DFT results

Crystal	Symmetry	System	Method	Remark	Surface energy σ [J m⁻²]
(001)-oriented KNd₂NbO₆ surface	C2/m	-	DFT-r2SCAN	-	0.55
AgCuAl2Te2Se2	C2	(20-1) surface	r2SCAN+rVV10	-	0.46
(011̄)-oriented Bi₁₆O₁₆(CO₃)(SO₃)₇ surface	P1	-	DFT-r2SCAN	may be polar	0.58
(411)-oriented Sc₃AsTe₃ surface	I4₁32	-	DFT-r2SCAN	-	0.59
(110)-oriented CsI₄ surface	P2₁/c	-	r2SCAN+rVV10	-	0.20
Hf2Sb2H	P-4m2	(001) surface	DFT-r2SCAN	-	0.18
(123̄2)-oriented Y₂Cu₁₇ surface	R3̄m	-	DFT-r2SCAN	-	1.55
(011̄2)-oriented PbInO₂ surface	R3̄m	-	DFT (LDA)	-	0.77
Th3InC2	P63/mmc	(10-11) surface	DFT-r2SCAN	-	1.17
(100)-oriented AlTi₇N₈ surface	Fm3̄m	-	DFT-r2SCAN	-	1.50
Zr3S	P42/n	(110) surface	r2SCAN+rVV10	-	1.79
(110)-oriented In₇GaP₈ surface	F4̄3m	-	r2SCAN+rVV10	-	0.85